When a Zn atom (bonded to 4 O; to 5 O without the defect; 2.26 Å from the defect) at interstitial H (charge -1; as a hydroxyl; nearest metals Zn at 2.3 Å, Zn at 2.3 Å, Zn at 2.4 Å, Zn at 2.6 Å and Zn at 2.9 Å) in a-Ga-Zn-O (cation ratio Ga:Zn = 1:5) is calculated with r2SCAN (remark: not checked against measurements; a learned potential made the glass; it may ionize in a larger cell; metals trap two of the electrons, and in HSE06 such forms are almost never as stable as charge +1; includes a lasting rearrangement of the glass; without the cell's charged background, about 0.2 eV higher per unit of positive charge; with the core hole its sign may differ), the Zn 1s BE shift (initial state only) vs. mean Zn BE of the defect-free film is -0.30 eV and the Zn 1s BE shift (initial state only, same atom, defective minus pristine) is 0.25 eV.